According to DLPNO-CCSD(T)/CBS//B3LYP-D4 plus ωB97M-V/SMD solvation, the process CH3C(O)OOH + SiH(OH)(PH2)(SiH3) → CH3COOH + Si(OH)2(PH2)(SiH3) in the aqueous phase (pure water as a continuum only, non-dissociated solutes at 1 mol/L) (remark: checked against only a few measurements) has a Gibbs free energy change for the reaction at 25 °C of -448.6 kJ mol⁻¹.

At the DLPNO-CCSD(T)/CBS//B3LYP-D4 plus ωB97M-V/SMD solvation level, the process H2O2 + SiH2(SiH3)2 → H2O + SiH(OH)(SiH3)2 in the aqueous phase (pure water as a continuum only, non-dissociated solutes at 1 mol/L) (remark: checked against only a few measurements) shows a Gibbs free energy change for the reaction at 25 °C of -409.6 kJ mol⁻¹.

According to ωB97M-V/SMD//B3LYP-D4, the process CH3C(O)OOH + GeF3(SiH3) → CH3COOH + GeF3(OSiH3) in the aqueous phase (pure water as a continuum only, non-dissociated solutes at 1 mol/L) (remark: checked against only a few measurements) has a Gibbs free energy change for the reaction at 25 °C of -403.7 kJ mol⁻¹ and an electronic energy of reaction of -409.0 kJ mol⁻¹.

According to LC-ωPBE-D3(BJ)/SMD//B3LYP-D4, the process H2O + SiF3(OAs(OH)2) → As(OH)3 + SiF3(OH) in the aqueous phase (pure water as a continuum only, non-dissociated solutes at 1 mol/L) (remark: checked against only a few measurements) has a Gibbs free energy change for the reaction at 25 °C of -3.2 kJ mol⁻¹.

According to r2SCAN-D4/SMD//B3LYP-D4, the process H2O2 + Si(OH)(OSiH3)3 → Si(OH)(OOH)(OSiH3)2 + SiH3(OH) in the aqueous phase (pure water as a continuum only, non-dissociated solutes at 1 mol/L) (remark: checked against only a few measurements) has a Gibbs free energy change for the reaction at 25 °C of 26.4 kJ mol⁻¹.

According to ωB97M-V/SMD//B3LYP-D4, the process HCl + W(O)2(OH)(OW(O)2(OH)) → W(O)2Cl(OH) + W(O)2(OH)2 in the aqueous phase (pure water as a continuum only, non-dissociated solutes at 1 mol/L) (remark: checked against only a few measurements) has a Gibbs free energy change for the reaction at 25 °C of -2.6 kJ mol⁻¹ and an electronic energy of reaction of 0.7 kJ mol⁻¹.

According to ωB97M-V/C-PCM//B3LYP-D4, the aqueous reaction H2O2 + H8OSi4 (SMILES O[SiH]1[SiH2][SiH2][SiH2]1) → H2O + H8O2Si4 (SMILES O[SiH]1O[SiH2][SiH2][SiH2]1) (undissociated molecules at 1 mol/L in pure water, no explicit solvent) (remark: checked against only a few measurements) has a Gibbs free energy change for the reaction at 25 °C of -550.9 kJ mol⁻¹.

At the r2SCAN-D4/SMD//B3LYP-D4 level, the process H2O2 + SiH2(GeH3)2 → H2O + SiH2(GeH3)(OGeH3) in the aqueous phase (pure water as a continuum only, non-dissociated solutes at 1 mol/L) (remark: checked against only a few measurements) shows a Gibbs free energy change for the reaction at 25 °C of -407.6 kJ mol⁻¹.

At the ωB97M-V/SMD//B3LYP-D4 level, the process CH3C(O)OOH + SiH(GeH3)2(SiH3) → CH3COOH + SiH(GeH3)2(OSiH3) in the aqueous phase (pure water as a continuum only, non-dissociated solutes at 1 mol/L) (remark: checked against only a few measurements) shows a Gibbs free energy change for the reaction at 25 °C of -484.6 kJ mol⁻¹ and an electronic energy of reaction of -490.9 kJ mol⁻¹.

According to r2SCAN-D4/SMD//B3LYP-D4, the process Br2 + Ga(OH)2(AsH2)(H2O) → AsH2Br + GaBr(OH)2(H2O) in the aqueous phase (pure water as a continuum only, non-dissociated solutes at 1 mol/L) (remark: checked against only a few measurements) has a Gibbs free energy change for the reaction at 25 °C of -218.6 kJ mol⁻¹.

According to ωB97M-V/SMD//B3LYP-D4, the process Si(OH)3(NHCH3) + H2O → CH3(NH2) + Si(OH)4 in the aqueous phase (pure water as a continuum only, non-dissociated solutes at 1 mol/L) (remark: checked against only a few measurements) has a Gibbs free energy change for the reaction at 25 °C of -51.2 kJ mol⁻¹ and an electronic energy of reaction of -41.5 kJ mol⁻¹.

According to PBE0-D3(BJ)/SMD//B3LYP-D4, the aqueous reaction H8F2O5Si5 (SMILES F[Si]1(F)O[SiH2]O[SiH2]O[SiH2]O[SiH2]O1) + H2O → SiF2(OH)(OSiH2OSiH2OSiH2OSiH2OH) (pure water as a continuum only, non-dissociated solutes at 1 mol/L) (remark: checked against only a few measurements) has a Gibbs free energy change for the reaction at 25 °C of 21.4 kJ mol⁻¹.

According to r2SCAN-D4/SMD//B3LYP-D4, the process HF + SiF3(CH2SiH3) → SiH3(CH3) + SiF4 in the aqueous phase (pure water as a continuum only, non-dissociated solutes at 1 mol/L) (remark: checked against only a few measurements; the continuum hydrates HF too weakly) has a Gibbs free energy change for the reaction at 25 °C of -101.4 kJ mol⁻¹.

At the LC-ωPBE-D3(BJ)/SMD//B3LYP-D4 level, the process HF + SiH(SiH3)2(OSiH3) → SiF(SiH3)2(OSiH3) + H2 in the aqueous phase (pure water as a continuum only, non-dissociated solutes at 1 mol/L) (remark: checked against only a few measurements; the continuum hydrates HF too weakly) shows a Gibbs free energy change for the reaction at 25 °C of -99.3 kJ mol⁻¹.

At the ωB97M-V/SMD//B3LYP-D4 level, the process SiH(OH)(CH3)(SiH3) + H2O → Si(OH)2(CH3)(SiH3) + H2 in the aqueous phase (pure water as a continuum only, non-dissociated solutes at 1 mol/L) (remark: checked against only a few measurements) shows a Gibbs free energy change for the reaction at 25 °C of -84.1 kJ mol⁻¹ and an electronic energy of reaction of -72.4 kJ mol⁻¹.

At the ωB97M-V/SMD//B3LYP-D4 level, the aqueous reaction CH3C(O)OOH + Si(SiH3)2(OSiH3)2 → CH3COOH + Si(SiH3)(OSiH3)3 (undissociated molecules at 1 mol/L in pure water, no explicit solvent) (remark: checked against only a few measurements) shows a Gibbs free energy change for the reaction at 25 °C of -552.8 kJ mol⁻¹ and an electronic energy of reaction of -561.0 kJ mol⁻¹.

At the DLPNO-CCSD(T)/CBS//B3LYP-D4 plus ωB97M-V/SMD solvation level, the process H2O2 + Si(OH)(GeH3)3 → H2O + Si(OH)(GeH3)2(OGeH3) in the aqueous phase (pure water as a continuum only, non-dissociated solutes at 1 mol/L) (remark: checked against only a few measurements) shows a Gibbs free energy change for the reaction at 25 °C of -451.6 kJ mol⁻¹.

At the PBE0-D3(BJ)/SMD//B3LYP-D4 level, the aqueous reaction HF + [Al(OH)3(NH2)]⁻ → NH3 + [AlF(OH)3]⁻ (undissociated molecules at 1 mol/L in pure water, no explicit solvent) (remark: checked against only a few measurements; the continuum hydrates HF too weakly; continuum solvation is poor at so high a charge) shows a Gibbs free energy change for the reaction at 25 °C of -138.0 kJ mol⁻¹.

At the ωB97M-V/SMD//B3LYP-D4 level, the process HF + SiH3(OH) → SiH3F + H2O in the aqueous phase (pure water as a continuum only, non-dissociated solutes at 1 mol/L) (remark: checked against only a few measurements; the continuum hydrates HF too weakly) shows a Gibbs free energy change for the reaction at 25 °C of -32.3 kJ mol⁻¹ and an electronic energy of reaction of -41.3 kJ mol⁻¹.

At the ωB97M-V/SMD//B3LYP-D4 level, the process CH3C(O)OOH + SiH(OH)(CH3)(SiH3) → CH3COOH + Si(OH)2(CH3)(SiH3) in the aqueous phase (pure water as a continuum only, non-dissociated solutes at 1 mol/L) (remark: checked against only a few measurements) shows a Gibbs free energy change for the reaction at 25 °C of -445.0 kJ mol⁻¹ and an electronic energy of reaction of -454.1 kJ mol⁻¹.

According to LC-ωPBE-D3(BJ)/SMD//B3LYP-D4, the aqueous reaction H2O2 + Zr(OH)3(NHZr(OH)3) → Zr(OH)3(OOH) + Zr(OH)3(NH2) (undissociated molecules at 1 mol/L in pure water, no explicit solvent) (remark: checked against only a few measurements) has a Gibbs free energy change for the reaction at 25 °C of -72.8 kJ mol⁻¹.

According to ωB97M-V/C-PCM//B3LYP-D4, the process HF + SiF2(OH)(NHSiH3) → SiH3(NH2) + SiF3(OH) in the aqueous phase (pure water as a continuum only, non-dissociated solutes at 1 mol/L) (remark: checked against only a few measurements) has a Gibbs free energy change for the reaction at 25 °C of -54.2 kJ mol⁻¹.

According to ωB97M-V/C-PCM//B3LYP-D4, the aqueous reaction HF + B(NH2)2(NHB(OH)(NH2)) → B(NH2)3 + BF(OH)(NH2) (undissociated molecules at 1 mol/L in pure water, no explicit solvent) (remark: ωB97M-V favors borates' fluorination far too much, to judge by measurements) has a Gibbs free energy change for the reaction at 25 °C of -60.5 kJ mol⁻¹.

According to ωB97M-V/C-PCM//B3LYP-D4, the process CH3C(O)OOH + GeHF3 → CH3COOH + GeF3(OH) in the aqueous phase (pure water as a continuum only, non-dissociated solutes at 1 mol/L) (remark: checked against only a few measurements) has a Gibbs free energy change for the reaction at 25 °C of -351.8 kJ mol⁻¹.